Within r²SCAN, an O atom (bonded to 1 In, 1 Ga and 1 Zn; 3.62 Å from the defect) at an O vacancy holding two H (charge 0; as two H on metals; the missing O was bonded to 2 In and 2 Zn; nearest metals Zn at 2.1 Å, In at 2.2 Å, Zn at 2.6 Å, In at 3.2 Å and Ga at 3.4 Å) in reduced-density amorphous InGaZnO4 (ρ = 5.24 g cm⁻³) (remark: not checked against measurements; a learned potential made the glass; includes a lasting rearrangement of the glass; with the core hole its sign may differ) is found to have an O 1s BE shift (initial state only) vs. mean O BE of the defect-free film of -0.01 eV and an O 1s binding energy shift in the initial-state approximation, relative to the same atom without the defect of -0.04 eV.